DFT results

crystal  case  method  remark  result
dissociation of adsorbed Ta(CH3)2Cl2 to adsorbed Ta(CH3)Cl2 and CH3 on N-terminated ε-TaN(10-11)  -  rev-vdW-DF2  this method missed its lab check; an earlier saddle may be higher  E_a from the adsorbed reactant 0.33 eV
reaction SiH2Cl2* → SiHCl2* + H* on Si-terminated C54-TiSi2(111) precovered with 3.9 (Cp) per nm²  1.82 nm² cell  rev-vdW-DF2  this method missed its lab check on clean surfaces' barriers; the layer has a lower arrangement that the search missed; the barrier may be too high, as the path starts above the reactants' lowest state; the surface itself rearranges; the layer rearranges into a higher form than its reference, and a lower one may exist; the saddle is mainly another motion than the bond's breaking  E_a from the adsorbed reactant 0.98 eV; transition-state level on the energy profile, with the gas-phase reactant as zero 0.63 eV